First-principles data

WGeSi (I4mm, #107)
functional: PBEsol
remark: without LO-TO splitting
highest Γ-point phonon frequency: 370 cm⁻¹

Mg2Ni3As (R-3m)
functional: MACE-MPA-0 (machine-learned potential)
min. optical phonon freq. at Γ (imag. as negative): 86.71 cm⁻¹

YAuO2 (R-3m, #166)
functional: PBEsol
average high-frequency dielectric constant: 5.740
isotropically averaged refractive index n(λ → ∞): 2.396
Δn (ne − no): -0.145

Co2CuAl3 (Cmmm)
functional: PBEsol
electronic density of states near the Fermi level (within about 0.2 eV): 0.587 states/eV per atom
modulus of rigidity (Hill average): 50.87 GPa
isotropic Young's modulus in the Voigt–Reuss–Hill (VRH) scheme: 138.8 GPa
Voigt-Reuss-Hill Poisson ratio ν_VRH: 0.365
longitudinal sound speed in the polycrystalline material: 6.222 km/s
S-wave velocity of the polycrystalline material: 2.872 km/s

Ca2SnO4 (dicalcium stannate) (Pbam, #55), at 9 GPa
functional: HSE06
calculated band gap: 4.82 eV
measured: Ca2SnO4 (Pbam) at ambient pressure: band gap 5.05 eV

NiAgCu3 (Imm2, #44)
functional: r2SCAN
formation energy: 0.11 eV per atom

In2Ga2PSb3 (P3m1)
functional: HSE06
remark: without LO-TO splitting
highest Γ-point phonon frequency: 336 cm⁻¹

Ba2LaRuO6 (P-1), +0.5% biaxial strain in the (100) plane
functional: r2SCAN
remark: not the ground state; without LO-TO splitting
highest Γ-point phonon frequency: 735 cm⁻¹

Ca2ICl3 (Cm)
functional: rVV10
V/N: 31.4 Å^3/atom

WPt4Al3 (P4/mmm, #123)
functional: HSE06
electronic density of states near the Fermi level (within about 0.2 eV): 0.375 states/eV per atom

KRb2P (Fm-3m)
functional: PET-OMat-S+D3(BJ) (machine-learned potential)
formation energy: -0.15 eV per atom

PdCo8 (I4/mmm, #139), +3% biaxial strain in the (001) plane, other dimensions held
functional: r2SCAN+rVV10
calculated band gap: 0.00 eV

Ti2Ta5Hf (I4/mmm, #139)
functional: PBEsol+DMFT
largest local d moment surviving at long times in the paramagnet: 0.258 μB
max. d-shell μ_inst: 1.625 μB
mass enhancement m*/m: 1.076

Cs2KLa3Se6 (C2/m, #12)
functional: PBEsol
V/N: 34.0 Å^3/atom

MgBeHg2Te4 (I-42m)
functional: PET-OMat-S (machine-learned potential)
V/N: 32.1 Å^3/atom

TiPdZn2 (Pmmn, #59)
functional: SCAN
remark: doubtful: it includes the strain energy of another functional's geometry
formation energy: -0.45 eV per atom

Sc3RhNi2 (P4/mmm)
functional: PBEsol
out-of-plane (c-axis) ρλ product: 8.687 10⁻¹⁶ Ω m²

In4AlPAs4 (Imm2), +3% uniaxial strain along [100]
functional: PBEsol
remark: doubtful: the gap is so narrow that the bands may be crossed or inverted
calculated minimum direct band gap: 0.066 eV

AuCd2AlS4 (I-42m, #121)
functional: AK13
conduction-band effective mass: 0.29 mₑ

AlZn3GaSe6 (R3m, #160)
functional: PET-OMAD-S+D3(BJ) (machine-learned potential)
remark: without LO-TO splitting
highest Γ-point phonon frequency: 362 cm⁻¹

ScTaO4 (scandium orthotantalate) (I-4m2, #119)
functional: PBEsol
low-frequency dielectric constant: 33.0

Ga3AlAsBi3 (Pmm2, #25)
functional: PBEsol
electronic density of states near the Fermi level (within about 0.2 eV): 0.053 states/eV per atom
modulus of rigidity (Hill average): 24.14 GPa
isotropic Young's modulus in the Voigt–Reuss–Hill (VRH) scheme: 61.92 GPa
Voigt-Reuss-Hill Poisson ratio ν_VRH: 0.282
longitudinal sound speed in the polycrystalline material: 3.457 km/s
S-wave velocity of the polycrystalline material: 1.904 km/s

CsRb2AsF6 (R3, #146)
functional: PBEsol
remark: doubtful: two programs disagree under PBEsol
conduction-band effective mass: 1.94 mₑ

hexagonal chromium disilicide, +4.5% uniaxial strain along [11-20]
functional: DD-r2SCANH
calculated minimum direct band gap: 0.912 eV
measured: unstrained CrSi2 (P6222): smallest direct gap 0.67 eV (optical absorption)

LuWN3 (P2_1/m, #11)
functional: HSE06
calculated minimum direct band gap: 2.111 eV
mh* (harmonic average over directions): 0.731 mₑ

Cu2Ag (P4/nmm, #129), on the lattice of Cu2Sn
functional: PBEsol
electronic density of states near the Fermi level (within about 0.2 eV): 0.290 states/eV per atom
intraband plasma frequency ωp (isotropic average): 7.544 eV
unscreened plasma energy in the basal plane: 7.415 eV
c-axis Drude plasma frequency: 7.797 eV
(ρλ)_avg over directions: 9.319 10⁻¹⁶ Ω m²
ρλ perpendicular to the c-axis: 9.527 10⁻¹⁶ Ω m²

Mg3SnS2Te2 (P3m1), at 6 GPa
functional: PBEsol
remark: without LO-TO splitting
highest Γ-point phonon frequency: 399 cm⁻¹

Ga7P5Sb2 (R3m, #160)
functional: r2SCAN
formation energy: -0.37 eV per atom

CuAu-ordered copper aluminum sulfide
functional: PBEsol
average high-frequency dielectric constant: 6.831
isotropically averaged refractive index n(λ → ∞): 2.614
measured: CuAlS2 (chalcopyrite, I-42d): refractive index 2.4

PdPtNiSi3 (R3m, #160)
functional: LDA
remark: doubtful: it includes the strain energy of another functional's geometry
formation energy: -0.44 eV per atom

Ag3Cu (Pm-3m, #221)
functional: RPA@r2SCAN
formation energy: 0.05 eV per atom

AgZnIn2 (Amm2)
functional: PBEsol
Voigt-Reuss-Hill Poisson ratio ν_VRH: 0.354
longitudinal sound speed in the polycrystalline material: 3.313 km/s
S-wave velocity of the polycrystalline material: 1.576 km/s
Debye temperature from elastic constants: 193.7 K